Calculated properties

Task: estimate the PBE+U result for Rb4K2Fe2O5 (space group C2/m, No. 12).
Answer: magnetic moment 0.00 μ_B/atom

Q: What does PBE give for VMn3O8 (space group Pmmm, No. 47) (+1.5% biaxial strain in the (010) plane) (remark: doubtful)?
A: The magnetic moment is 0.32 μ_B/atom.

Q: What does PBE give for Mn2Rh3C4 (space group P63/mmc, No. 194)?
A: The magnetic moment is 0.00 μ_B/atom.

Q: What does PBEsol give for fcc Ni?
A: The magnetic moment is 0.64 μ_B/atom.
Experiment gives Ni (Fm-3m) a saturation moment per atom of 0.62 μB (ground state).

Q: What does PBEsol give for MnCo2NiAl4 (space group Pmmm) (P4/mmm order)?
A: The magnetic moment is 0.13 μ_B/atom.

Task: estimate the LAK result for V5Si3 (space group P63/mcm, No. 193) (remark: doubtful).
Answer: magnetic moment 0.22 μ_B/atom

Q: What does PBE give for τ-Hf3Ni20B6?
A: The magnetic moment is 0.00 μ_B/atom.

Task: estimate the PBE result for VNbS4 (space group Cmmm, No. 65) (+3% biaxial strain in the (001) plane).
Answer: magnetic moment 0.19 μ_B/atom

Q: What does PBEsol give for alpha′-NaV2O5?
A: The magnetic moment is 0.12 μ_B/atom.

Q: What does r²SCAN give for Y2CoAg (space group P4/mmm, No. 123)?
A: The magnetic moment is 0.17 μ_B/atom.

Q: What does HSE06 give for V2WTiO8 (space group Pm, No. 6)?
A: The magnetic moment is 0.25 μ_B/atom.

Q: What does PW91 give for Sr3CdFe2O6 (space group C2/m, No. 12) (+0.8% biaxial strain in the (100) plane)?
A: The magnetic moment is 0.57 μ_B/atom.